Simulation summary

SCAN predicts that YTe [P-6m2, hexagonal] has a formation energy of -1.44 eV per atom.
vdW-DF3-opt1 predicts that Al2Ga2NP3 [P3m1, trigonal] (remark: doubtful: it includes the strain energy of another functional's geometry) has a formation energy of -0.49 eV per atom.
SevenNet-0 (machine-learned potential) predicts that Cu3LaO4 [Pm-3n, cubic] has a formation energy of -1.44 eV per atom.
GGA-PBEsol gives AgNa2CsO2 [I4/mmm, tetragonal] a formation energy of -1.00 eV per atom.
PET-OMat-S (machine-learned potential) gives Al3AgTi2 [P6_3/mmc, hexagonal] a formation energy of -0.30 eV per atom.
HSE06 hybrid DFT gives Bi2HgO4 [C2/m, monoclinic] a formation energy of -0.84 eV per atom.
SevenNet-0 (machine-learned potential) gives Cd3Mg2SeTe4 [I4mm, tetragonal] a formation energy of -0.55 eV per atom.
In experiments on SrCl2 (Fm-3m), the formation enthalpy is -828.4 kJ/mol (298 K). rev-vdW-DF2 gives SrCl2 [P6_3/mmc, hexagonal] a formation energy of -2.57 eV per atom.
GGA-PBEsol predicts that Ni3TaGe2 [P6_3/mmc, hexagonal] has a formation energy of -0.39 eV per atom.
optB88-vdW predicts that Mo3NbSe7Te [P3m1, trigonal] (remark: doubtful: it includes the strain energy of another functional's geometry) has a formation energy of -0.62 eV per atom.
PET-OMAD-S (machine-learned potential) gives Al3Ti5C [P6_3/mcm, hexagonal] a formation energy of -0.47 eV per atom.
GGA-PBEsol gives Ni3Ti2 [Cmcm, orthorhombic] a formation energy of -0.44 eV per atom.
PET-OMat-S (machine-learned potential) gives AlTa2Hf3C2 [P3m1, trigonal] a formation energy of -0.52 eV per atom.
MS-B86bl gives P2S2Se [Immm, orthorhombic] a formation energy of 0.32 eV per atom.
MACE-MPA-0 (machine-learned potential) gives SnHg2Cu4GeSe8 [Amm2, orthorhombic] a formation energy of -0.27 eV per atom.
GGA-PBEsol gives TiZr2TaN2 [Amm2, orthorhombic] a formation energy of -1.31 eV per atom.